First-principles data

Au2Zn4Sn in P42/mnm; r²SCAN; Re εr at 633 nm wavelength -26; imaginary relative permittivity (2nk) at 633 nm 24
Mg4IrPdSi2 in P-6m2; r²SCAN; Re εr at 633 nm wavelength 5.3; imaginary relative permittivity (2nk) at 633 nm 16